Relaxed structures from a DFT study of NH2 adsorbed on Ge(111), with one Cl on each top Ge atom

They can include metastable forms and reference structures, such as a clean host or a free molecule. Learned potentials proposed many of the starting structures, and made any amorphous part.

A slab (Cl9Ge54H11N, net moment 1 μB), relaxed in r2SCAN+rVV10 with the first 27 atoms held:
75
Lattice="11.9997 0 0 -5.9999 10.3921 0 0 0 28" pbc="T T F"
H 0 0 5
H 4 0 5
H 8 0 5
H -2 3.464 5
H 2 3.464 5
H 6 3.464 5
H -4 6.928 5
H 0 6.928 5
H 4 6.928 5
Ge 0 0 6.541
Ge 4 0 6.541
Ge 8 0 6.541
Ge -2 3.464 6.541
Ge 2 3.464 6.541
Ge 6 3.464 6.541
Ge -4 6.928 6.541
Ge 0 6.928 6.541
Ge 4 6.928 6.541
Ge 0 2.309 7.357
Ge 4 2.309 7.357
Ge 8 2.309 7.357
Ge -2 5.773 7.357
Ge 2 5.773 7.357
Ge 6 5.773 7.357
Ge -4 9.237 7.357
Ge 0 9.237 7.357
Ge 4 9.237 7.357
Ge -0.014 2.295 9.807
Ge 4.018 2.297 9.807
Ge 8.002 2.328 9.805
Ge -2.003 5.784 9.793
Ge 1.998 5.788 9.757
Ge 6.005 5.783 9.793
Ge -3.998 9.241 9.791
Ge 0.028 9.237 9.8
Ge 3.975 9.236 9.8
Ge 2.004 1.153 10.622
Ge 0.016 4.624 10.552
Ge 3.987 4.627 10.553
Ge 8.003 4.632 10.639
Ge -1.989 8.098 10.601
Ge 5.996 8.098 10.601
Ge 6.035 1.15 10.659
Ge 9.972 1.148 10.66
Ge 2.004 8.068 10.656
Ge 0.043 4.657 12.975
Ge 3.967 4.654 12.975
Ge -1.988 8.075 13.047
Ge 5.997 8.074 13.047
Ge 2.006 1.157 13.08
Ge 5.989 1.201 13.136
Ge 10.025 1.204 13.137
Ge 8.003 4.627 13.101
Ge 2.007 8.22 13.182
Ge 2.005 3.482 13.811
Ge -1.919 3.555 13.828
Ge 5.929 3.552 13.827
Ge -3.994 6.947 13.841
Ge 0.035 6.938 13.788
Ge 3.978 6.934 13.786
Ge -1.992 10.378 13.858
Ge 6.005 10.377 13.858
Ge 8.007 0.616 14.384
N 2.007 9.242 15.048
H 1.185 9.023 15.616
H 2.83 9.02 15.616
Cl 5.644 3.825 15.949
Cl 2.008 3.502 15.966
Cl -1.631 3.817 15.951
Cl -0.051 6.941 15.97
Cl 4.065 6.944 15.969
Cl -3.99 6.997 15.998
Cl -1.903 10.367 16.022
Cl 5.926 10.366 16.022
Cl 8.001 1.595 16.308

A slab (Cl9Ge54H11N, net moment 1 μB), relaxed in r2SCAN+rVV10 with the first 27 atoms held:
75
Lattice="11.9997 0 0 -5.9999 10.3921 0 0 0 28" pbc="T T F"
H 0 0 5
H 4 0 5
H 8 0 5
H -2 3.464 5
H 2 3.464 5
H 6 3.464 5
H -4 6.928 5
H 0 6.928 5
H 4 6.928 5
Ge 0 0 6.541
Ge 4 0 6.541
Ge 8 0 6.541
Ge -2 3.464 6.541
Ge 2 3.464 6.541
Ge 6 3.464 6.541
Ge -4 6.928 6.541
Ge 0 6.928 6.541
Ge 4 6.928 6.541
Ge 0 2.309 7.357
Ge 4 2.309 7.357
Ge 8 2.309 7.357
Ge -2 5.773 7.357
Ge 2 5.773 7.357
Ge 6 5.773 7.357
Ge -4 9.237 7.357
Ge 0 9.237 7.357
Ge 4 9.237 7.357
Ge -0.011 2.305 9.793
Ge 4.005 2.327 9.806
Ge 7.997 2.304 9.79
Ge -2.007 5.763 9.793
Ge 1.985 5.761 9.805
Ge 5.988 5.793 9.8
Ge -4.013 9.23 9.757
Ge 0.02 9.227 9.807
Ge 4.014 9.212 9.8
Ge 2.003 1.136 10.553
Ge 9.992 1.136 10.601
Ge 6.003 1.151 10.622
Ge -0.01 4.609 10.639
Ge 7.984 4.613 10.601
Ge -2.014 8.089 10.553
Ge 3.991 4.644 10.66
Ge 2.021 8.054 10.659
Ge 6.014 8.085 10.655
Ge 1.988 1.097 12.975
Ge 10.012 1.147 13.047
Ge 8.005 4.624 13.046
Ge -2.048 8.092 12.976
Ge 6 1.147 13.08
Ge -0.007 4.61 13.1
Ge 3.969 4.571 13.136
Ge 1.953 8.068 13.136
Ge 5.882 8.007 13.182
Ge 1.961 3.347 13.828
Ge 9.985 3.448 13.84
Ge -0.113 6.944 13.827
Ge 7.982 6.943 13.785
Ge -2.014 10.377 13.812
Ge 6.008 10.357 13.788
Ge 6.015 3.465 13.856
Ge 2.016 10.391 13.858
Ge 3.469 6.612 14.383
N 4.998 7.496 15.049
H 5.601 6.899 15.621
H 4.774 8.321 15.611
Cl -0.496 7.051 15.95
Cl 11.959 0.036 15.971
Cl 1.877 2.963 15.95
Cl 9.943 3.417 15.998
Cl 5.984 3.54 16.021
Cl 8.015 6.861 15.968
Cl 2.068 10.319 16.022
Cl -2.03 10.363 15.966
Cl 2.613 6.123 16.304

A slab (Cl9Ge54H11N, net moment 1 μB), relaxed in r2SCAN+rVV10 with the first 27 atoms held:
75
Lattice="11.9997 0 0 -5.9999 10.3921 0 0 0 28" pbc="T T F"
H 0 0 5
H 4 0 5
H 8 0 5
H -2 3.464 5
H 2 3.464 5
H 6 3.464 5
H -4 6.928 5
H 0 6.928 5
H 4 6.928 5
Ge 0 0 6.541
Ge 4 0 6.541
Ge 8 0 6.541
Ge -2 3.464 6.541
Ge 2 3.464 6.541
Ge 6 3.464 6.541
Ge -4 6.928 6.541
Ge 0 6.928 6.541
Ge 4 6.928 6.541
Ge 0 2.309 7.357
Ge 4 2.309 7.357
Ge 8 2.309 7.357
Ge -2 5.773 7.357
Ge 2 5.773 7.357
Ge 6 5.773 7.357
Ge -4 9.237 7.357
Ge 0 9.237 7.357
Ge 4 9.237 7.357
Ge 0.012 2.31 9.795
Ge 3.991 2.31 9.796
Ge 8.001 2.303 9.764
Ge -2.007 5.766 9.795
Ge 2.002 5.772 9.791
Ge 6.012 5.766 9.795
Ge -3.998 9.249 9.806
Ge -0.01 9.221 9.802
Ge 4.015 9.222 9.802
Ge 6.009 1.156 10.564
Ge 9.996 1.157 10.566
Ge 0.003 4.622 10.613
Ge 4.004 4.622 10.611
Ge 8.003 4.601 10.618
Ge 2.004 8.079 10.616
Ge 6.027 8.07 10.647
Ge 2.003 1.156 10.665
Ge -2.02 8.069 10.65
Ge 6.04 1.204 12.983
Ge 9.984 1.198 12.986
Ge 2.006 1.146 13.14
Ge 0.01 4.619 13.06
Ge 4.004 4.616 13.059
Ge 8.011 4.706 13.066
Ge -1.968 8.094 13.114
Ge 2.009 8.104 13.066
Ge 5.989 8.084 13.11
Ge 8.01 0.036 13.807
Ge 11.937 0.045 13.84
Ge 4.084 0.056 13.835
Ge -2.009 3.493 13.817
Ge 6.028 3.499 13.817
Ge 3.993 6.921 13.848
Ge 2.007 3.471 13.852
Ge 0.025 6.924 13.851
Ge -3.988 7.527 14.384
N -4.008 8.956 15.539
Cl 8.032 5.877 15.825
Cl 8.004 0.016 15.96
Cl 4.518 0.225 15.96
Cl 11.486 0.228 15.959
Cl -1.88 3.351 15.963
Cl 5.905 3.358 15.963
Cl 2.012 3.494 16.01
Cl -0.015 6.924 16.012
Cl 4.051 6.924 16.009
H -3.181 8.986 16.127
H -4.815 8.939 16.154

A slab (Cl9Ge54H11N, net moment 1 μB), relaxed in r2SCAN+rVV10 with the first 27 atoms held:
75
Lattice="11.9997 0 0 -5.9999 10.3921 0 0 0 28" pbc="T T F"
H 0 0 5
H 4 0 5
H 8 0 5
H -2 3.464 5
H 2 3.464 5
H 6 3.464 5
H -4 6.928 5
H 0 6.928 5
H 4 6.928 5
Ge 0 0 6.541
Ge 4 0 6.541
Ge 8 0 6.541
Ge -2 3.464 6.541
Ge 2 3.464 6.541
Ge 6 3.464 6.541
Ge -4 6.928 6.541
Ge 0 6.928 6.541
Ge 4 6.928 6.541
Ge 0 2.309 7.357
Ge 4 2.309 7.357
Ge 8 2.309 7.357
Ge -2 5.773 7.357
Ge 2 5.773 7.357
Ge 6 5.773 7.357
Ge -4 9.237 7.357
Ge 0 9.237 7.357
Ge 4 9.237 7.357
Ge 0.004 2.305 9.792
Ge 4.005 2.307 9.79
Ge 8.008 2.311 9.793
Ge -1.999 5.773 9.792
Ge 1.997 5.763 9.786
Ge 6.006 5.804 9.808
Ge -4.025 9.222 9.807
Ge -0.004 9.249 9.775
Ge 4.038 9.221 9.801
Ge 2.001 8.088 10.538
Ge 2.007 1.147 10.605
Ge 10.007 1.143 10.602
Ge 6.01 1.157 10.614
Ge -0.002 4.612 10.615
Ge 4.012 4.62 10.591
Ge 7.999 4.62 10.613
Ge -1.995 8.09 10.584
Ge 6.006 8.078 10.77
Ge 10.012 1.136 13.046
Ge 3.987 4.589 13.03
Ge -2.013 8.08 13.018
Ge 1.964 8.08 12.953
Ge 1.99 1.12 13.05
Ge 5.998 1.151 13.066
Ge -0.01 4.606 13.068
Ge 8.003 4.609 13.062
Ge 5.964 8.026 13.319
Ge 1.996 3.434 13.812
Ge 9.993 3.437 13.84
Ge 5.998 3.462 13.834
Ge -0.008 6.932 13.792
Ge 3.868 6.873 13.84
Ge -1.998 10.377 13.828
Ge 2.01 10.364 13.789
Ge -0.001 0.008 13.905
Ge -3.938 6.894 13.899
N 3.436 6.785 15.648
Cl 0.081 0.356 16.025
Cl 9.994 3.403 15.994
Cl 2.092 3.523 15.982
Cl 5.995 3.463 15.99
Cl -3.337 6.811 15.967
Cl 0.134 6.971 15.955
Cl 2.108 10.227 15.955
Cl -1.975 10.389 15.984
H 3.311 5.893 16.111
H 2.94 7.547 16.094
Cl 5.641 7.287 16.438
